DFT results

Compound & Symmetry & Case & Method & Remark & Defect formation energy [eV] \\
\hline
Ir$_3$InAl$_2$ & P4/mmm, #123 & neutral nitrogen at an interstitial site, 24-atom host supercell, chemical potentials taken from the elemental phases & DFT-LDA & doubtful: it includes the strain energy of another functional's geometry & 2.3 \\
NbMo3Al2C2 & P3m1 & neutral Al-on-Mo antisite (site 3 of 3), 32-atom cell, from the pure elements & revTPSS & doubtful: it includes the strain energy of another functional's geometry & 1.0 \\
BaTiNiP$_2$ & I$\bar{4}$m2, #119 & neutral titanium on the nickel site, 25-atom host supercell, chemical potentials taken from the elemental phases & DFT (PBEsol) & - & 0.5 \\
GeSi2 & Fmmm & neutral Si vacancy (site 3 of 3), 60-atom cell, Si-rich & PET-OMat-S (machine-learned potential) & - & 2.9 \\
Ti$_2$CSb & R$\bar{3}$m, #166 & neutral oxygen at an interstitial site, 28-atom host supercell, chemical potentials taken from the elemental phases & DFT (r2SCAN) & - & -2.4 \\
MgCd3STe3 & R3m & neutral Te vacancy (next to 1 Cd and 3 Mg), 32-atom cell, from the pure elements & MACE-MPA-0 (machine-learned potential) & - & 3.1 \\
La$_4$As$_3$Se & P2/c, #13 & neutral arsenic vacancy (site 1 of 3), 32-atom host supercell, chemical potentials taken from the elemental phases & DFT (r2SCAN) & - & 4.4 \\
Ni$_3$Sn$_7$ & Im$\bar{3}$m, #229 & neutral tin vacancy (7-fold site), 40-atom cell, Sn-rich growth conditions & DFT (r2SCAN) & doubtful & -0.3 \\
GaAl$_2$Sb$_3$ & P2, #3 & neutral gallium on the antimony site (next to 3 Al and 1 Ga), 24-atom host supercell, chemical potentials taken from the elemental phases & PET-OMat-S (machine-learned potential) & - & 1.5 \\
Ti$_5$Pt$_3$Ni$_2$Ge$_5$ & C2, #5 & neutral titanium vacancy (site 3 of 3), 30-atom host supercell, chemical potentials taken from the elemental phases & SG4 & doubtful: it includes the strain energy of another functional's geometry & 4.4 \\
LaAg$_6$Al$_2$ & P4/mmm, #123 & neutral lanthanum vacancy, 36-atom host supercell, chemical potentials taken from the elemental phases & DFT (PBEsol) & - & 4.2 \\
Y$_3$Al$_2$ & P4/mbm, #127 & neutral aluminum on the yttrium site (4-fold site), 30-atom cell, Al-rich growth conditions & DFT (r2SCAN) & - & -0.8 \\
Ca3Cu2Mn2Sb4 & P-3m1 & neutral Sb-on-Ca antisite (9-fold site), 33-atom cell, from the pure elements & DFT (r2SCAN) & doubtful: it includes the strain energy of another functional's geometry & 4.0 \\
Zr$_{10}$CrSb$_4$As & C2, #5 & neutral zirconium vacancy (6-fold site), 32-atom host supercell, chemical potentials taken from the elemental phases & r²SCAN+SOC & doubtful: it includes the strain energy of another functional's geometry & 1.0 \\
MgY$_2$N & P6$_3$/mmc, #194 & neutral yttrium on the magnesium site, 32-atom host supercell, chemical potentials taken from the elemental phases & r²SCAN+D3(BJ) & - & -0.1 \\
Mg$_2$Cd$_4$SSe$_5$ & Pm, #6 & neutral selenium vacancy (site 5 of 5), 48-atom host supercell, chemical potentials taken from the elemental phases & DFT (r2SCAN) & - & 3.8 \\